First-principles data

formula; space group; case; method; result
YLaSeS; R3m; (11-20) surface plane, 8.0 Å film; DFT-PBEsol; DOS within ~0.2 eV of E_F 0.650 states/eV per atom
orthorhombic lanthanum indium oxide; Pnma; H_O (3-fold site), 1 in 24; DFT-r2SCAN; "lattice parameter along the a axis 5.979 Å; b 8.273 Å; cell length c 5.743 Å; average distance from the dopant site to its 3 nearest neighbors 2.280 Å; relative change in mean atomic volume 0.903 %"